DFT results

We ran PBEsol on Pb4S2SeTe (space group Cmmm) (-2% uniaxial strain along [010]) and found that its longest Se bond length in the first coordination shell is 2.990 Å and its average transverse strain is 0.142 %.